First-principles data

r2SCAN predicts that Ca2ScPt3Si4 in P-4m2 has a total DOS at the Fermi energy calculated with SOC of 0.47 per eV per atom and an atomisation energy per atom including spin-orbit effects of 5.15 eV/atom. r2SCAN gives MgAu7Ga2Bi2 in C2/m a total DOS at the Fermi energy calculated with SOC of 0.37 per eV per atom.